DFT results

formula	system	method	remark	length of the O–Si bond [Å]	surface–adsorbate O–Si bond length [Å]
amorphous SiO2 with 4.1 OH per nm²	surface O atom (bonded to Si, and to Si of the adsorbate; 0.4 Å below the adsorbate-free surface's top heavy atom) beside the adsorbed product of the step O-H* + SiMe3Cl → O-SiMe2Cl* + CH4, coverage 0.69 per nm²	r²SCAN+rVV10	one small patch, and a learned potential made the glass; the surface is metastable, as it has a lower form; the product may have lower forms	1.61	1.63